DFT results

formula; symmetry; case; theory; remark; average electron effective mass [m₀]
Cs2AgAs; Cmcm; -; MS-PBEl; doubtful; 0.34
Cd3Zn2SeTe4; Imm2; -; r2SCAN+SOC; -; 0.09
RaCoO6At; P312; -; r2SCAN+rVV10; -; 1.12
CaSn2Br6; C2/m; sheet, 1L; hybrid DFT (HSE06); -; 0.44
Ba3Sr5Bi8O20; Pm; -; DFT-PBEsol; -; 0.59
Fr5Cl2I3; C2/m; -; DFT (r2SCAN); -; 0.34
CaP4; P21/c; -; BLYP; -; 0.84
HgZn2S3; P3m1; -; TM; -; 0.12
TaPtAl; F-43m; -; DFT-PBEsol; -; 0.14
BiSbSe2Te; R3m; sheet, 1L; rev-vdW-DF2; -; 0.10
BeAg2SnTe2S2; C2; -; DFT-PBEsol; doubtful; 0.08
BaGaAlTe4; P4/nbm; -; DFT (LDA); -; 0.28
SrCaY4O8; Amm2; -; DFT-PBEsol; -; 0.75
Al2SiS; I-42d; -; SCAN+rVV10; -; 0.34
Mg6Te5Se; C2/m; -; hybrid DFT (HSE06); doubtful; 0.23
ZnSiSbAs; I212121; -; r2SCAN+SOC; -; 0.09
Rb2NaMnH6; P-3m1; -; hybrid DFT (HSE06); -; 1.06
K4AgAu3C8; Fmmm; -; rMS-RPBEl; -; 0.34
B4TeSe3S4; P1; -; DFT (LDA); doubtful; 1.21
SrBiO3; R3; -; DFT (LDA); -; 2.37
Cd4SSe2Te; Amm2; -; DFT (r2SCAN); -; 0.10
Cd6SSe4Te; C2; -; r2SCAN+SOC; -; 0.10
La4Cu4S7O; R3m; -; DFT-PBEsol; doubtful; 2.89
Sr5CaHfO8; Immm; -; DFT-PBEsol; -; 0.50